Calculated properties

Al3Ge2RuY3 (space group No. 189) was studied in DFT-r2SCAN, where its colour CIELAB (L*) equals 74, its colour CIELAB (a*) equals 3, its colour CIELAB (b*) equals -4 and its colour CIELAB (C*) equals 5.

Within DFT-r2SCAN, CaMg6Si2 (space group No. 123) is found to have a unscreened plasma energy of free electrons of 4.85 eV, a least unscreened plasma energy over polarisations of 4.78 eV, a lowest plasmon of 12.53 eV, a plasmonic quality −ε1/ε2 at 633 nm of 0.27, a sunlight absorbed by an opaque piece of 35 % and a daylight through a 10 nm film of 16 %.

As4BaCu2Sr (space group No. 38) was studied in DFT-r2SCAN, where its shear modulus equals 30.2 GPa, its Young's modulus equals 78.4 GPa, its Poisson ratio equals 0.30, its density equals 6.14 g/cm³, its hydrostatic bulk modulus equals 65.0 GPa and its universal anisotropy index equals 0.60.

Ca2Ir2Sn3 (space group C2/m) was studied in DFT-r2SCAN, where its formation energy equals -0.58 eV per atom.